O_i point defect near the interface of a-HfO2 on a-Al2O3, 1.7 Å into the amorphous Al2O3 from interface 1, bonded to 2 Al + 1 Hf at charge +2, bonded to 3 Al at charge -2 | hybrid DFT (HSE06) (remark: one site in one model; the glass itself may hold the carrier; the defect moves or rebonds away from this site; its depth differs with its charge; this method missed its lab check) | +2/+1 CTL referenced to the VBM of amorphous HfO2 0.94 eV | energy from the +2/+1 transition level up to the amorphous HfO2 CBM 4.61 eV | +2/+1 CTL referenced to the VBM of amorphous Al2O3 1.03 eV | energy from the +2/+1 transition level up to the amorphous Al2O3 CBM 4.41 eV